Computed values

Q: What does PBEsol give for trigonal Ti<sub>5</sub>NbCN<sub>5</sub> in No. 156?
A: The lowest zone-center optical phonon frequency (negative if imaginary) is 117.3 1/cm.

Q: What does r²SCAN+rVV10 give for monoclinic Zr<sub>3</sub>TeS<sub>3</sub>Se<sub>2</sub> in No. 8?
A: The calculated density is 4.713 g/cm^3, the average nearest-neighbor distance ⟨d<sub>NN</sub>⟩ is 2.614 Å, the lattice parameter a is 14.01 Å, the lattice parameter b is 3.763 Å, the c-axis lattice parameter is 9.162 Å and the angle between the a and c axes of the conventional cell is 107.1 °.

Task: estimate the HSE06 result for tetragonal Mg<sub>4</sub>S<sub>2</sub>SeTe in No. 121.
Answer: formation enthalpy -1.4 eV atom⁻¹

Q: What does MACE-MPA-0 (machine-learned potential) give for orthorhombic Ta<sub>4</sub>Pd<sub>3</sub>Pt<sub>3</sub> in No. 65?
A: The cell volume per atom is 16 Å³ per atom.